Within r2SCAN+U, BiCoSbO6 (P42nm) is found to have a plasma frequency ωp of 0.39 eV, a Fermi-surface rms average of vF of 1.95 ×10⁵ m/s, a plasma frequency along the direction where it is lowest of 0.38 eV, a plasma frequency along the direction where it is highest of 0.41 eV and an electrical resistivity times electron mean free path (ρ·λ) for transport along the best axis of 971 ×10⁻¹⁶ Ω m². Within r²SCAN, Ir6YB5 (C2/m, No. 12) is found to have a plasma frequency ωp of 3.87 eV, a Fermi-surface rms average of vF of 5.68 ×10⁵ m/s, a resistivity–mean free path product (ρλ) of 19.6 ×10⁻¹⁶ Ω m², a plasma frequency along the direction where it is lowest of 2.55 eV, a plasma frequency along the direction where it is highest of 5.58 eV and an electrical resistivity times electron mean free path (ρ·λ) for transport along the best axis of 10.2 ×10⁻¹⁶ Ω m².